Calculated properties

* 4H-SiC (P63mc), Ge on C's site, 4H polytype, hexagonal (h) C site, neutral, averaged over directions: r²SCAN + T-matrix and Boltzmann transport (remark: this method missed its lab check) lattice thermal conductivity at 300 K (1e17 defects/cm³) 426 W/(m K), lattice thermal conductivity at 300 K (1e18 defects/cm³) 408 W/(m K), lattice thermal conductivity at 300 K (1e19 defects/cm³) 328 W/(m K), lattice thermal conductivity at 300 K (1e20 defects/cm³) 183 W/(m K)